Calculated properties

Compound & Space group & Case & Method & Remark & Result & experiment \\
\hline
NaHg₂(101̄0) surface & P6/mmm & 13.5 Å film & revPBE & - & surface energy 0.69 J/m² & - \\
ordered Ga₀.₂Al₀.₈P₀.₂As₀.₈ & R3m & neutral arsenic vacancy (site 3 of 4), 40-atom cell & GGA-PBE & doubtful: the moment doesn't fit the electron count, so bands are partly filled on this k-mesh & M_tot per cell 0.778 Bohr magnetons; maximum site-projected spin moment 0.054 Bohr magnetons & - \\
Ag₂PAs₂Br(100) surface & Pmn2₁ & 7.4 Å film & GGA-PBE & doubtful: the cells may differ in a second way, such as a distortion that only some of them made, so their differences needn't come from the stated change & ionization potential (IP) 5.32 eV & - \\
Al₂GeSiO₇ & Cm & antimony at the silicon position, 1 in 4 & r²SCAN+rVV10 & doubtful: it includes the strain energy of another functional's geometry & energy of substitution 7.31 eV & - \\
ordered Sn₀.₅Ge₀.₅S₂ & P3m1 & - & r²SCAN+D3(BJ) & - & calculated largest gap near EF 0.917 eV; calculated occupied-unoccupied gap 0.917 eV & - \\
3R-tungsten(IV) sulfide & R3m & nanosheet, 3 layers & PBE+D3(BJ) & - & cleaving energy 0.59 J/m² & - \\
Sn2S3Se & Imm2 & I substituting for Se, 1 in 4 & GGA-PBE & - & energy of substitution 0.18 eV & - \\
ordered In₀.₂₅Al₀.₅Ga₀.₂₅As₀.₂₅P₀.₂₅Sb₀.₅ & Cm & - & PBE+D3 & - & atomic volume 27.0 A^3/atom & - \\
ordered Hf₀.₅Ti₀.₅O₂(010) surface & P2₁/c & 9.5 Å film & WC & doubtful: it includes the strain energy of another functional's geometry & surface energy 1.13 J/m² & - \\
ordered AgAlSe₁.₅S₀.₅ & C2 & - & GGA-PBEsol & - & formation energy per atom -0.61 eV/atom & - \\
hafnium(IV) oxide & - & film with its surfaces parallel to the (100) planes, about 8 Å thick, with Se for the outermost O & HSE06@PBE & - & calculated minimum direct band gap 1.750 eV & - \\
cobalt disilicide & - & film with its surfaces parallel to the (111) planes, about 12 Å thick & revPBE & - & density of states within about 0.2 eV of the Fermi energy 0.533 states/eV per atom & - \\
AlVC₂(112̄0) surface & P3m1 & 8.5 Å film & rev-vdW-DF2 & - & ionization potential (IP) 4.46 eV & - \\
ordered Ga₀.₁₂₅Al₀.₈₇₅As₀.₅Sb₀.₅ & P1 & neutral arsenic antisite on the antimony site (site 2 of 4), 32-atom cell, from the pure elements & PET-OMat-S (machine-learned potential) & - & defect formation enthalpy ΔHf -0.64 eV & - \\
HfGeO4 & C2/c & neutral Ge-on-Hf antisite, 24-atom cell & HSE06@PBE & - & calculated largest gap near EF 3.617 eV; calculated occupied-unoccupied gap 3.617 eV & - \\
hexagonal germanium(IV) oxide(0001) surface & - & 9.5 Å film & HSE06@PBE & - & calculated band gap 5.41 eV & bulk GeO2 (hexagonal, quartz type, P3121): band gap = 6.6 eV \\